Simulation summary

Q: What does r²SCAN give for the (102) facet of zinc beryllium selenide (Zn3BeSe4) (I-42m) (remark: on (102), next to Se and Zn)?
A: The dissociative adsorption barrier of gas-phase H2 (r2SCAN) is 1.274 eV, the kinetic barrier to dissociation of surface-bound H2 with the r2SCAN meta-GGA is 1.33 eV, the r2SCAN transition-state energy for H2 dissociation is 1.27 eV and the adsorption energy ΔE_ads of H2 dissociated into neighboring fragments, calculated with r2SCAN is 1.24 eV.

Q: What does r²SCAN give for the (100) facet of gallium aluminum phosphide (Ga3AlP4) (P-43m) (remark: on (100), next to Ga and P)?
A: The dissociative adsorption barrier of gas-phase H2 (r2SCAN) is 0.572 eV, the adsorption energy ΔE_ads of H2 dissociated into neighboring fragments, calculated with r2SCAN is -0.56 eV and the r2SCAN transition-state energy for H2 dissociation is 0.57 eV.

Task: estimate the r²SCAN result for the (010) facet of ZrSi2-type HfGe2 (remark: on (010), next to Ge and Hf).
Answer: dissociative adsorption barrier of gas-phase H2 (r2SCAN) 0.56 eV, kinetic barrier to dissociation of surface-bound H2 with the r2SCAN meta-GGA 0.64 eV, r2SCAN transition-state energy for H2 dissociation 0.56 eV and adsorption energy ΔE_ads of H2 dissociated into neighboring fragments, calculated with r2SCAN 0.47 eV

Task: estimate the r²SCAN result for the (410) facet of yttrium rhodium germanide (YRh4Ge2) (Pnma) (remark: on (410), with the saddle 0.47 eV below the gas).
Answer: dissociative adsorption barrier of gas-phase H2 (r2SCAN) 0 eV

Task: estimate the r²SCAN result for the (010) facet of intermetallic Ca2Au4Zn3 (Cmce) (remark: on the Ca side of (010), next to Au and Ca).
Answer: dissociative adsorption barrier of gas-phase H2 (r2SCAN) 0.286 eV, adsorption energy ΔE_ads of H2 dissociated into neighboring fragments, calculated with r2SCAN -0.39 eV and r2SCAN transition-state energy for H2 dissociation 0.29 eV

Q: What does r²SCAN give for the (100) facet of rocksalt LaP (remark: on (100), next to La and P)?
A: The dissociative adsorption barrier of gas-phase H2 (r2SCAN) is 0.976 eV, the kinetic barrier to dissociation of surface-bound H2 with the r2SCAN meta-GGA is 1.06 eV, the r2SCAN transition-state energy for H2 dissociation is 0.98 eV and the adsorption energy ΔE_ads of H2 dissociated into neighboring fragments, calculated with r2SCAN is 0.95 eV.

Task: estimate the r²SCAN result for the (10-1) facet of hafnium nickel phosphide (Hf2NiP) (P21/m) (remark: on (10−1), with the saddle 0.55 eV below the gas).
Answer: dissociative adsorption barrier of gas-phase H2 (r2SCAN) 0 eV

Task: estimate the r²SCAN result for the (0001) facet of intermetallic SrGa2 (P6/mmm) (remark: on the Sr side of (0001), nearest to Sr).
Answer: dissociative adsorption barrier of gas-phase H2 (r2SCAN) 0.094 eV

Task: estimate the r²SCAN result for the (110) facet of In2GeTe (I-42d) (remark: on (110), next to Ge and In).
Answer: dissociative adsorption barrier of gas-phase H2 (r2SCAN) 1.112 eV, adsorption energy ΔE_ads of H2 dissociated into neighboring fragments, calculated with r2SCAN -0.26 eV and r2SCAN transition-state energy for H2 dissociation 1.11 eV

Task: estimate the the study of a molecule's splitting in DFT (r2SCAN, on a path from the gas that only a learned potential relaxed) result for the (010) surface of Nd3ZnN (Pnma) (remark: on the Nd side of (010)).
Answer: dissociative adsorption barrier of gas-phase H2 (r2SCAN) 0 eV

Q: What does r²SCAN give for the (001) facet of lithium calcium zinc phosphide (Li2Ca3Zn2P4) (C2/m) (remark: on (001), next to Ca and P)?
A: The dissociative adsorption barrier of gas-phase H2 (r2SCAN) is 0.442 eV, the kinetic barrier to dissociation of surface-bound H2 with the r2SCAN meta-GGA is 0.52 eV, the r2SCAN transition-state energy for H2 dissociation is 0.44 eV and the adsorption energy ΔE_ads of H2 dissociated into neighboring fragments, calculated with r2SCAN is 0.40 eV.

Task: estimate the r²SCAN result for the (130) surface of LaGeBi (Cmcm) (remark: on (130), with the saddle 0.03 eV below the gas).
Answer: dissociative adsorption barrier of gas-phase H2 (r2SCAN) 0 eV

Q: What does r²SCAN give for the (100) facet of Cu2ZnSnTe2Se2 (C2) (remark: on (100), next to Cu and Se)?
A: The dissociative adsorption barrier of gas-phase H2 (r2SCAN) is 1.662 eV, the adsorption energy ΔE_ads of H2 dissociated into neighboring fragments, calculated with r2SCAN is 1.52 eV and the r2SCAN transition-state energy for H2 dissociation is 1.66 eV.

Task: estimate the r²SCAN result for the (210) surface of Ca2In (Pnma) (remark: on (210), next to Ca).
Answer: dissociative adsorption barrier of gas-phase H2 (r2SCAN) 0.03 eV and r2SCAN transition-state energy for H2 dissociation 0.03 eV

Task: estimate the r²SCAN result for the (102) surface of ScSnO (P4/nmm) (remark: on (102), next to Sc).
Answer: dissociative adsorption barrier of gas-phase H2 (r2SCAN) 0.545 eV, kinetic barrier to dissociation of surface-bound H2 with the r2SCAN meta-GGA 0.71 eV and r2SCAN transition-state energy for H2 dissociation 0.54 eV

Task: estimate the r²SCAN result for the (010) facet of Cu2HgGeTe3S (Cm) (remark: on (010), next to Cu).
Answer: dissociative adsorption barrier of gas-phase H2 (r2SCAN) 0.771 eV and r2SCAN transition-state energy for H2 dissociation 0.77 eV